Within r2SCAN+rVV10, amorphous Sn50Si30W20 oxide (remark: a learned potential made the glass) is found to have a specific heat capacity in the harmonic approximation at 500 K of 0.485 J/g·K and a specific heat capacity in the harmonic approximation at 600 K of 0.507 J/g·K.
Within r2SCAN+rVV10, non-crystalline Al0.65Ti0.19Hf0.16O1.68 (remark: a learned potential made the glass) is found to have a specific heat capacity in the harmonic approximation at 500 K of 0.690 J/g·K and a specific heat capacity in the harmonic approximation at 600 K of 0.723 J/g·K.
Within r2SCAN+rVV10, amorphous Zn69Ga22In9 oxide (remark: a learned potential made the glass) is found to have a specific heat capacity in the harmonic approximation at 100 K of 0.227 J/g·K, a specific heat capacity in the harmonic approximation at 150 K of 0.319 J/g·K, a specific heat capacity in the harmonic approximation at 200 K of 0.389 J/g·K, a specific heat capacity in the harmonic approximation at 250 K of 0.440 J/g·K, a specific heat capacity in the harmonic approximation at 300 K of 0.476 J/g·K and a specific heat capacity in the harmonic approximation at 400 K of 0.522 J/g·K.
Within r2SCAN+rVV10, non-crystalline Ta0.71Zr0.29O2.35 (remark: a learned potential made the glass) is found to have a specific heat capacity in the harmonic approximation at 500 K of 0.383 J/g·K and a specific heat capacity in the harmonic approximation at 600 K of 0.397 J/g·K.
a-Fe0.48Co0.22Si0.19B0.11 was studied in r²SCAN (remark: a learned potential made the glass), where its specific heat capacity in the harmonic approximation at 500 K equals 0.512 J/g·K and its specific heat capacity in the harmonic approximation at 600 K equals 0.520 J/g·K.
Within r2SCAN+rVV10, non-crystalline Ta0.74Te0.26O2.37 (remark: a learned potential made the glass) is found to have a specific heat capacity in the harmonic approximation at 100 K of 0.137 J/g·K, a specific heat capacity in the harmonic approximation at 150 K of 0.198 J/g·K, a specific heat capacity in the harmonic approximation at 200 K of 0.245 J/g·K, a specific heat capacity in the harmonic approximation at 250 K of 0.280 J/g·K, a specific heat capacity in the harmonic approximation at 300 K of 0.307 J/g·K and a specific heat capacity in the harmonic approximation at 400 K of 0.342 J/g·K.
non-crystalline Sb0.36Se0.33Te0.31 was studied in r2SCAN+rVV10 (remark: a learned potential made the glass), where its specific heat capacity in the harmonic approximation at 100 K equals 0.185 J/g·K, its specific heat capacity in the harmonic approximation at 150 K equals 0.206 J/g·K, its specific heat capacity in the harmonic approximation at 200 K equals 0.215 J/g·K, its specific heat capacity in the harmonic approximation at 250 K equals 0.219 J/g·K, its specific heat capacity in the harmonic approximation at 300 K equals 0.222 J/g·K and its specific heat capacity in the harmonic approximation at 400 K equals 0.224 J/g·K.
amorphous Hf68Zr23Al9 oxide was studied in r2SCAN+rVV10 (remark: a learned potential made the glass), where its specific heat capacity in the harmonic approximation at 100 K equals 0.126 J/g·K, its specific heat capacity in the harmonic approximation at 150 K equals 0.192 J/g·K, its specific heat capacity in the harmonic approximation at 200 K equals 0.245 J/g·K, its specific heat capacity in the harmonic approximation at 250 K equals 0.284 J/g·K, its specific heat capacity in the harmonic approximation at 300 K equals 0.314 J/g·K and its specific heat capacity in the harmonic approximation at 400 K equals 0.351 J/g·K.
non-crystalline Se0.46Si0.28Sb0.14Ge0.12 was studied in r2SCAN+rVV10 (remark: a learned potential made the glass), where its specific heat capacity in the harmonic approximation at 500 K equals 0.343 J/g·K and its specific heat capacity in the harmonic approximation at 600 K equals 0.347 J/g·K.
a-Ni0.36Ir0.28Al0.2P0.16 was studied in r²SCAN (remark: a learned potential made the glass), where its specific heat capacity in the harmonic approximation at 500 K equals 0.281 J/g·K and its specific heat capacity in the harmonic approximation at 600 K equals 0.285 J/g·K.
non-crystalline B-N (40 at.% N, balance B, ρ = 2.316 g/cm³) was studied in r2SCAN+rVV10 (remark: a learned potential made the glass), where its specific heat capacity in the harmonic approximation at 500 K equals 1.40 J/g·K and its specific heat capacity in the harmonic approximation at 600 K equals 1.55 J/g·K.
melt-quenched amorphous Si₀.₆₅B₀.₃₅OxNy (N/(N+O) = 0.21) was studied in r2SCAN+rVV10 (remark: a learned potential made the glass; the cells have voids), where its specific heat capacity in the harmonic approximation at 100 K equals 0.258 J/g·K, its specific heat capacity in the harmonic approximation at 150 K equals 0.411 J/g·K, its specific heat capacity in the harmonic approximation at 200 K equals 0.546 J/g·K, its specific heat capacity in the harmonic approximation at 250 K equals 0.664 J/g·K, its specific heat capacity in the harmonic approximation at 300 K equals 0.765 J/g·K and its specific heat capacity in the harmonic approximation at 400 K equals 0.925 J/g·K.
Within r2SCAN+rVV10, amorphous Sb13Te37S27Se23 (remark: a learned potential made the glass) is found to have a specific heat capacity in the harmonic approximation at 500 K of 0.272 J/g·K and a specific heat capacity in the harmonic approximation at 600 K of 0.274 J/g·K.
Within r2SCAN+rVV10, non-crystalline Ge0.43Se0.4Te0.17 (remark: a learned potential made the glass) is found to have a specific heat capacity in the harmonic approximation at 100 K of 0.212 J/g·K, a specific heat capacity in the harmonic approximation at 150 K of 0.249 J/g·K, a specific heat capacity in the harmonic approximation at 200 K of 0.267 J/g·K, a specific heat capacity in the harmonic approximation at 250 K of 0.276 J/g·K, a specific heat capacity in the harmonic approximation at 300 K of 0.282 J/g·K and a specific heat capacity in the harmonic approximation at 400 K of 0.287 J/g·K.
amorphous Zr47Al29Ta24 oxide was studied in r2SCAN+rVV10 (remark: a learned potential made the glass), where its specific heat capacity in the harmonic approximation at 100 K equals 0.157 J/g·K, its specific heat capacity in the harmonic approximation at 150 K equals 0.250 J/g·K, its specific heat capacity in the harmonic approximation at 200 K equals 0.325 J/g·K, its specific heat capacity in the harmonic approximation at 250 K equals 0.382 J/g·K, its specific heat capacity in the harmonic approximation at 300 K equals 0.425 J/g·K and its specific heat capacity in the harmonic approximation at 400 K equals 0.482 J/g·K.
Within r2SCAN+rVV10, non-crystalline Hf0.38Zr0.29La0.21Mg0.12O1.77 (remark: a learned potential made the glass) is found to have a specific heat capacity in the harmonic approximation at 500 K of 0.404 J/g·K and a specific heat capacity in the harmonic approximation at 600 K of 0.416 J/g·K.